DFT results

formula & symmetry & theory & result \\
\hline
Nb$_4$AsP$_3$ & C2, No. 5 & PET-MAD-S 1.6 (machine-learned potential) & shear modulus (Hill average) 96.44 GPa; Young's modulus (Hill average) 242.7 GPa \\
Ga2In2As3Sb & Pmm2 & PET-OMAD-S (machine-learned potential) & shear modulus (Hill average) 26.35 GPa; Young's modulus (Hill average) 67.91 GPa; highest zone-centre vibration of the computed cell 240.2 cm⁻¹; Poisson's ratio (Hill average) 0.289; Vickers hardness (empirical estimate) 3.978 GPa; longitudinal speed of sound in a polycrystal 4.002 km/s \\
Ta$_4$Fe$_4$BiSb$_3$ & P$\bar{4}$3m, No. 215 & MACE-MPA-0 (machine-learned potential) & shear modulus (Hill average) 64.32 GPa; Young's modulus (Hill average) 175.7 GPa; highest zone-centre vibration of the computed cell 272.3 cm⁻¹; energy of mixing from TaFeSb and TaFeBi in the F-43m structure -1.694 meV/atom; Poisson's ratio (Hill average) 0.366; longitudinal speed of sound in a polycrystal 4.996 km/s \\
In$_4$GaAs$_5$ & R3m, No. 160 & MACE-MPA-0+D3(BJ) (machine-learned potential) & shear modulus (Hill average) 21.13 GPa; Young's modulus (Hill average) 56.50 GPa; elastic constant C11 92.86 GPa; elastic constant C12 42.68 GPa; elastic constant C13 35.97 GPa; elastic constant C33 104.6 GPa \\
ScTaB$_2$ & Pmn2$_1$, No. 31 & PET-OMat-S (machine-learned potential) & shear modulus (Hill average) 160.9 GPa; Young's modulus (Hill average) 374.5 GPa \\
V$_3$CrTe$_6$ & R$\bar{3}$, No. 148 & PET-OMat-S (machine-learned potential) & shear modulus (Hill average) 17.96 GPa; Young's modulus (Hill average) 47.81 GPa; elastic constant C11 74.88 GPa; elastic constant C12 44.10 GPa; elastic constant C13 31.82 GPa; elastic constant C33 64.01 GPa \\
MgZrO3 & R-3 & MACE-MPA-0 (machine-learned potential) & shear modulus (Hill average) 68.79 GPa; Young's modulus (Hill average) 177.2 GPa; elastic constant C11 262.5 GPa; elastic constant C12 116.9 GPa; elastic constant C13 76.57 GPa; elastic constant C33 208.4 GPa \\
rocksalt strontium monoselenide & Fm$\bar{3}$m, No. 225 & PET-OMAD-S+D3(BJ) (machine-learned potential) & shear modulus (Hill average) 29.42 GPa; Young's modulus (Hill average) 74.42 GPa; elastic constant C11 125.5 GPa; elastic constant C12 16.38 GPa; elastic constant C44 18.94 GPa; Poisson's ratio (Hill average) 0.265 \\